Computed values

With rev-vdW-DF2, we obtain for CH3O on Ru(10-15) with preadsorbed ethylbenzene (1.8 molecules/nm²) (1.69 nm² cell, PhEt: ethylbenzene) a shortest bond from adsorbate O to surface Ru of 2.09 Å, a C-H bond length within the adsorbate of 1.10 Å and a C-O bond length within the adsorbate of 1.43 Å.